Computed values

CaPr2Sn2 (P4/mbm), (221) surface by r²SCAN -> γ<sub>surf</sub> 0.97 J/m²
CsCuHfSe3 (Cmcm), (010) surface by r²SCAN -> γ<sub>surf</sub> 0.26 J/m²
Ca3Al3N5 (P-1), (-111) surface by r²SCAN -> γ<sub>surf</sub> 1.43 J/m²
Sr<sub>2</sub>Pd<sub>3</sub>In(02-21) surface (#166) by r²SCAN -> γ<sub>surf</sub> 0.86 J/m²